Compound & Space group & Theory & Result \\
\hline
monoclinic manganese bromide & C2/m & PBE0-1/3 & net spin moment 0.0 Bohr magnetons per atom \\
tetragonal Ta5Pd2 & I4/mmm & EAM (force field) & cell volume per atom 18 Å³/atom \\